TiCoRhGe in F-43m was studied in DFT-r2SCAN, where its magnetic moment equals 0.50 μB per atom.
SrBi5O9 in P1 was studied in r²SCAN+rVV10, where its magnetic moment equals 0.00 μB per atom.
Ca19In8N7 in Fm-3m was studied in DFT-r2SCAN, where its magnetic moment equals 0.02 μB per atom.
Within DFT-r2SCAN, NiCo2Se4 in Fd-3m is found to have a magnetic moment of 0.00 μB per atom.
NaFeCrF6 in P321 was studied in r²SCAN+U, where its magnetic moment equals 0.56 μB per atom.
Within DFT-r2SCAN, TlCrP2S7 in C2 is found to have a magnetic moment of 0.00 μB per atom.
Ba3YTi2O8 in P-1 was studied in r²SCAN+U, where its magnetic moment equals 0.00 μB per atom.
Within DFT-r2SCAN, Ag2CuF6 in P2_1/c is found to have a magnetic moment of 0.00 μB per atom.
Within DFT-r2SCAN, FeIr4Al3 in P4/mmm is found to have a magnetic moment of 0.57 μB per atom.
Within DFT-r2SCAN, Cu2NiSiS4 in Fmm2 is found to have a magnetic moment of 0.00 μB per atom.
Within DFT-r2SCAN, Li2UTi2S6 in C2/m is found to have a magnetic moment of 0.36 μB per atom.
Ba6NiRh in R-3 was studied in DFT-r2SCAN, where its magnetic moment equals 0.13 μB per atom.
Within DFT-r2SCAN, KPt2F11 in Ibam is found to have a magnetic moment of 0.14 μB per atom.
CoPd5Cu4 in P4/mmm was studied in DFT-r2SCAN, where its magnetic moment equals 0.28 μB per atom.
Within DFT-r2SCAN, NaGdHgPb in F-43m is found to have a magnetic moment of 0.00 μB per atom.
K4Mn2O7 in C2/m was studied in r²SCAN+U, where its magnetic moment equals 0.00 μB per atom.
Ca3Ce2NpN6 in C2/m was studied in DFT-r2SCAN, where its magnetic moment equals 0.25 μB per atom.
KCeCu2P2 in P-3m1 was studied in DFT-r2SCAN, where its magnetic moment equals 0.17 μB per atom.
Sc3AgGa in Cmcm was studied in DFT-r2SCAN, where its magnetic moment equals 0.30 μB per atom.
Ni6PtCu2 in C2/m was studied in DFT-r2SCAN, where its magnetic moment equals 0.48 μB per atom.
Within DFT-r2SCAN, Li3Ca2IrO6 in C2/m is found to have a magnetic moment of 0.17 μB per atom.
LiCuMn2O6 in Cm was studied in r²SCAN+U, where its magnetic moment equals 0.00 μB per atom.
Sr2AmO4 in Pbam was studied in DFT-r2SCAN, where its magnetic moment equals 0.00 μB per atom.
Within DFT-r2SCAN, Hf2ZrFeCu2Al3 in Amm2 is found to have a magnetic moment of 0.00 μB per atom.
TaCoNi2 in Pmmn was studied in DFT-r2SCAN, where its magnetic moment equals 0.00 μB per atom.
Within DFT-r2SCAN, Sc4Ni2RuIn in R-3m is found to have a magnetic moment of 0.10 μB per atom.
Ti6In2O in C2/m was studied in DFT-r2SCAN, where its magnetic moment equals 0.00 μB per atom.
Within DFT-r2SCAN, La3PdGe3 in C2/m is found to have a magnetic moment of 0.00 μB per atom.
Bi2ZnCrO6 in P1 was studied in r²SCAN+U, where its magnetic moment equals 0.20 μB per atom.
Within r²SCAN+U+rVV10, RbHg2MnCl8 in P-1 is found to have a magnetic moment of 0.00 μB per atom.
Within r²SCAN+U, Mn2P2O7 in P21/c is found to have a magnetic moment of 0.00 μB per atom.
Within r²SCAN+U, CaCoSnO4 in Imma is found to have a magnetic moment of 0.00 μB per atom.